Relaxed structures from a DFT study of CH3CH(CH3)OH adsorbed on Ru(0001) precovered with 2.0 CH2CHCHCH2 per nm²

They can include metastable forms and reference structures, such as a clean host or a free molecule. Learned potentials proposed many of the starting structures, and made any amorphous part.

A slab (C11H20ORu64), relaxed in rev-vdW-DF2 with the first 32 atoms held:
96
Lattice="10.8425 0 0 -5.4212 9.3898 0 0 0 25" pbc="T T F"
Ru 0 1.565 6
Ru 2.711 1.565 6
Ru 5.421 1.565 6
Ru 8.132 1.565 6
Ru -1.355 3.912 6
Ru 1.355 3.912 6
Ru 4.066 3.912 6
Ru 6.777 3.912 6
Ru -2.711 6.26 6
Ru 0 6.26 6
Ru 2.711 6.26 6
Ru 5.421 6.26 6
Ru -4.066 8.607 6
Ru -1.355 8.607 6
Ru 1.355 8.607 6
Ru 4.066 8.607 6
Ru 1.355 0.783 8.138
Ru 4.066 0.783 8.138
Ru 6.777 0.783 8.138
Ru 9.487 0.783 8.138
Ru 0 3.13 8.138
Ru 2.711 3.13 8.138
Ru 5.421 3.13 8.138
Ru 8.132 3.13 8.138
Ru -1.355 5.477 8.138
Ru 1.355 5.477 8.138
Ru 4.066 5.477 8.138
Ru 6.777 5.477 8.138
Ru -2.711 7.825 8.138
Ru 0 7.825 8.138
Ru 2.711 7.825 8.138
Ru 5.421 7.825 8.138
Ru -4.057 8.59 10.248
Ru 8.137 1.549 10.268
Ru -0.005 1.565 10.263
Ru 2.724 1.564 10.262
Ru 5.429 1.558 10.274
Ru -1.346 3.911 10.265
Ru 1.368 3.909 10.27
Ru 4.073 3.914 10.272
Ru 6.776 3.923 10.261
Ru -2.709 6.243 10.278
Ru 0.008 6.262 10.268
Ru 2.726 6.25 10.281
Ru 5.424 6.253 10.272
Ru -1.344 8.6 10.253
Ru 1.359 8.607 10.283
Ru 4.081 8.606 10.275
Ru 1.357 0.807 12.344
Ru 0.041 3.143 12.309
Ru 2.716 3.173 12.318
Ru 1.363 5.458 12.321
Ru 4.077 5.463 12.325
Ru 6.756 5.504 12.345
Ru -2.696 7.818 12.318
Ru 0.008 7.838 12.312
Ru 5.397 7.82 12.347
Ru 9.523 0.743 12.354
Ru 4.072 0.779 12.387
Ru 6.767 0.765 12.35
Ru 5.414 3.122 12.353
Ru 8.152 3.097 12.373
Ru -1.321 5.489 12.395
Ru 2.704 7.8 12.361
C 6.803 2.494 14.158
C 5.382 9.297 14.185
C 2.493 0.006 14.312
C 8.11 4.651 14.315
H 5.84 3.06 14.371
H 7.132 5.214 14.374
H 5.422 8.185 14.397
H -2.925 8.268 14.351
C 1.209 0.62 14.479
C 3.763 0.668 14.537
C 8.024 3.225 14.491
H 1.625 8.319 14.492
H 6.73 1.485 14.608
C -1.535 5.417 14.564
H 9.9 0.294 14.692
O 2.496 7.903 14.719
H 1.748 5.958 14.815
H 4.548 0.048 14.986
H 1.159 1.579 15.007
H 3.695 1.669 14.985
H -0.7 4.87 15.02
H -1.672 6.421 14.977
H 8.814 2.721 15.057
H 4.204 5.928 15.058
C 2.234 6.695 15.496
C 3.575 6.152 15.937
H 0.34 7.431 16.262
H 3.437 5.218 16.503
H 4.102 6.881 16.573
C 1.295 7.032 16.641
H 1.071 6.128 17.227
H 1.748 7.78 17.31

A slab (C11H20ORu64), relaxed in rev-vdW-DF2 with the first 32 atoms held:
96
Lattice="10.8425 0 0 -5.4212 9.3898 0 0 0 25" pbc="T T F"
Ru 0 1.565 6
Ru 2.711 1.565 6
Ru 5.421 1.565 6
Ru 8.132 1.565 6
Ru -1.355 3.912 6
Ru 1.355 3.912 6
Ru 4.066 3.912 6
Ru 6.777 3.912 6
Ru -2.711 6.26 6
Ru 0 6.26 6
Ru 2.711 6.26 6
Ru 5.421 6.26 6
Ru -4.066 8.607 6
Ru -1.355 8.607 6
Ru 1.355 8.607 6
Ru 4.066 8.607 6
Ru 1.355 0.783 8.138
Ru 4.066 0.783 8.138
Ru 6.777 0.783 8.138
Ru 9.487 0.783 8.138
Ru 0 3.13 8.138
Ru 2.711 3.13 8.138
Ru 5.421 3.13 8.138
Ru 8.132 3.13 8.138
Ru -1.355 5.477 8.138
Ru 1.355 5.477 8.138
Ru 4.066 5.477 8.138
Ru 6.777 5.477 8.138
Ru -2.711 7.825 8.138
Ru 0 7.825 8.138
Ru 2.711 7.825 8.138
Ru 5.421 7.825 8.138
Ru 8.147 1.544 10.232
Ru -1.356 3.915 10.25
Ru -0.002 1.573 10.294
Ru 2.716 1.559 10.256
Ru 5.429 1.559 10.275
Ru 1.357 3.906 10.278
Ru 4.078 3.905 10.271
Ru 6.782 3.913 10.281
Ru -2.703 6.251 10.271
Ru 0.008 6.26 10.259
Ru 2.72 6.26 10.271
Ru 5.435 6.264 10.27
Ru -4.067 8.613 10.258
Ru -1.346 8.606 10.258
Ru 1.363 8.606 10.285
Ru 4.078 8.597 10.287
Ru 1.352 0.802 12.318
Ru 6.772 0.785 12.331
Ru 9.494 0.777 12.338
Ru 2.735 3.167 12.309
Ru 5.413 3.158 12.319
Ru 4.064 5.441 12.315
Ru -1.302 5.492 12.326
Ru 1.381 5.497 12.309
Ru 6.743 5.472 12.341
Ru 0.016 7.809 12.309
Ru 4.084 0.801 12.395
Ru 8.124 3.124 12.383
Ru 0.051 3.16 12.443
Ru -2.686 7.793 12.379
Ru 2.723 7.8 12.362
Ru 5.424 7.803 12.351
C 8.333 1.786 14.171
C -4.019 7.22 14.175
C 2.682 0.005 14.302
H 1.686 0.533 14.336
H 9.211 1.086 14.342
C -0.945 3.774 14.445
H 5.859 7.782 14.38
C 8.557 3.19 14.474
C -2.804 7.967 14.496
H 1.546 8.276 14.451
C 3.842 0.816 14.568
H 7.429 1.333 14.617
C 0.273 3.035 14.608
H 6.758 6.216 14.634
H -0.911 4.857 14.662
O 2.431 7.914 14.72
H 1.733 5.953 14.76
H 3.659 1.835 14.924
H 0.197 2.015 14.996
H 1.15 3.581 14.967
H 7.784 3.733 15.028
H 4.167 5.938 15.028
H 4.681 0.321 15.069
H -2.008 7.479 15.068
C 2.193 6.685 15.467
C 3.541 6.163 15.909
H 0.267 7.347 16.212
H 3.418 5.232 16.484
H 4.06 6.904 16.537
C 1.225 6.965 16.603
H 1.016 6.039 17.161
H 1.64 7.71 17.299

A slab (C11H20ORu64), relaxed in rev-vdW-DF2 with the first 32 atoms held:
96
Lattice="10.8425 0 0 -5.4212 9.3898 0 0 0 25" pbc="T T F"
Ru 0 1.565 6
Ru 2.711 1.565 6
Ru 5.421 1.565 6
Ru 8.132 1.565 6
Ru -1.355 3.912 6
Ru 1.355 3.912 6
Ru 4.066 3.912 6
Ru 6.777 3.912 6
Ru -2.711 6.26 6
Ru 0 6.26 6
Ru 2.711 6.26 6
Ru 5.421 6.26 6
Ru -4.066 8.607 6
Ru -1.355 8.607 6
Ru 1.355 8.607 6
Ru 4.066 8.607 6
Ru 1.355 0.783 8.138
Ru 4.066 0.783 8.138
Ru 6.777 0.783 8.138
Ru 9.487 0.783 8.138
Ru 0 3.13 8.138
Ru 2.711 3.13 8.138
Ru 5.421 3.13 8.138
Ru 8.132 3.13 8.138
Ru -1.355 5.477 8.138
Ru 1.355 5.477 8.138
Ru 4.066 5.477 8.138
Ru 6.777 5.477 8.138
Ru -2.711 7.825 8.138
Ru 0 7.825 8.138
Ru 2.711 7.825 8.138
Ru 5.421 7.825 8.138
Ru 4.079 3.904 10.239
Ru -0.004 1.566 10.264
Ru 2.711 1.56 10.275
Ru 5.427 1.563 10.282
Ru 8.141 1.56 10.285
Ru -1.341 3.914 10.27
Ru 1.351 3.902 10.275
Ru 6.776 3.915 10.277
Ru -2.71 6.243 10.271
Ru 0.008 6.261 10.273
Ru 2.726 6.257 10.252
Ru 5.429 6.255 10.267
Ru -4.056 8.601 10.255
Ru -1.359 8.607 10.271
Ru 1.375 8.611 10.261
Ru 4.069 8.607 10.26
Ru 6.79 0.788 12.316
Ru 9.473 0.773 12.341
Ru 2.705 3.135 12.338
Ru 5.437 3.121 12.335
Ru 0.004 3.156 12.317
Ru -1.34 5.494 12.316
Ru 1.309 5.465 12.348
Ru 6.801 5.494 12.313
Ru -2.689 7.766 12.341
Ru 0.002 7.823 12.297
Ru 5.426 7.83 12.331
Ru 1.331 0.811 12.387
Ru 4.098 0.766 12.386
Ru 8.137 3.155 12.362
Ru 4.095 5.472 12.394
Ru 2.672 7.835 12.41
C 3.943 4.067 14.144
C -5.209 9.315 14.161
H 2.988 3.477 14.331
H 1.68 5.609 14.347
C 2.637 6.219 14.301
H -2.734 8.167 14.326
H 5.628 8.194 14.346
C -2.691 9.302 14.281
C 4.021 0.497 14.547
C 1.472 0.583 14.496
C 3.859 5.478 14.505
H 10.153 0.376 14.612
H 7.848 2.055 14.598
H 4.809 3.525 14.575
C 2.496 7.628 14.572
O 8.001 3.025 14.708
H -0.769 2.987 14.925
H 1.514 7.954 14.93
H -0.621 9.195 14.885
H -1.601 5.321 15
H 1.459 1.504 15.089
H 4.029 1.451 15.087
H 4.665 5.931 15.089
H 3.329 8.105 15.102
C -1.662 3.229 15.545
C -1.633 4.698 15.91
H 9.056 1.25 16.447
H -0.737 4.921 16.51
H -2.53 4.97 16.488
C 9.109 2.308 16.751
H -0.838 2.432 17.378
H 8.222 2.537 17.361

A slab (C11H20ORu64), relaxed in rev-vdW-DF2 with the first 32 atoms held:
96
Lattice="10.8425 0 0 -5.4212 9.3898 0 0 0 25" pbc="T T F"
Ru 0 1.565 6
Ru 2.711 1.565 6
Ru 5.421 1.565 6
Ru 8.132 1.565 6
Ru -1.355 3.912 6
Ru 1.355 3.912 6
Ru 4.066 3.912 6
Ru 6.777 3.912 6
Ru -2.711 6.26 6
Ru 0 6.26 6
Ru 2.711 6.26 6
Ru 5.421 6.26 6
Ru -4.066 8.607 6
Ru -1.355 8.607 6
Ru 1.355 8.607 6
Ru 4.066 8.607 6
Ru 1.355 0.783 8.138
Ru 4.066 0.783 8.138
Ru 6.777 0.783 8.138
Ru 9.487 0.783 8.138
Ru 0 3.13 8.138
Ru 2.711 3.13 8.138
Ru 5.421 3.13 8.138
Ru 8.132 3.13 8.138
Ru -1.355 5.477 8.138
Ru 1.355 5.477 8.138
Ru 4.066 5.477 8.138
Ru 6.777 5.477 8.138
Ru -2.711 7.825 8.138
Ru 0 7.825 8.138
Ru 2.711 7.825 8.138
Ru 5.421 7.825 8.138
Ru -1.335 3.909 10.249
Ru 0.008 1.564 10.256
Ru 2.712 1.56 10.278
Ru 5.433 1.559 10.263
Ru 8.135 1.558 10.265
Ru 1.372 3.922 10.277
Ru 4.072 3.905 10.264
Ru 6.775 3.915 10.262
Ru -2.701 6.248 10.263
Ru 0.007 6.261 10.279
Ru 2.699 6.258 10.261
Ru 5.434 6.264 10.278
Ru -4.062 8.604 10.28
Ru -1.343 8.6 10.279
Ru 1.36 8.605 10.276
Ru 4.072 8.606 10.276
Ru 1.374 0.749 12.322
Ru 4.077 0.777 12.324
Ru 6.745 0.765 12.32
Ru 0.017 3.125 12.32
Ru 5.426 3.083 12.308
Ru -1.362 5.504 12.345
Ru 1.326 5.48 12.343
Ru 6.821 5.491 12.343
Ru -2.708 7.849 12.326
Ru -0.003 7.83 12.338
Ru 5.446 7.83 12.349
Ru 9.499 0.779 12.384
Ru 2.719 3.102 12.389
Ru 8.102 3.126 12.368
Ru 4.099 5.479 12.377
Ru 2.716 7.837 12.354
C -2.624 4.656 14.159
C 3.959 6.927 14.163
C -1.384 2.458 14.297
H -0.421 3.051 14.332
C 2.735 4.72 14.322
H -1.657 5.216 14.36
H 1.759 5.287 14.379
H 2.992 7.484 14.373
C 9.567 1.038 14.543
C 8.263 3.232 14.493
C 3.928 5.506 14.497
C 2.672 3.3 14.564
H 7.404 5.231 14.64
H 4.808 7.488 14.602
H -0.189 7.819 14.605
H -2.328 8.609 14.817
H -0.315 0.688 14.938
H 8.697 0.57 15.023
H 3.563 2.847 15.014
H 1.738 2.908 14.976
H 7.437 2.786 15.055
H 4.761 5.069 15.058
H 4.976 0.78 15.308
O -2.052 7.982 15.528
C -0.629 8.035 15.627
C 5.276 0.023 16.054
H 6.376 0.045 16.128
H -0.54 5.947 16.201
C -0.189 6.925 16.562
H 0.908 6.896 16.637
H 4.846 0.293 17.031
H -0.604 7.086 17.569
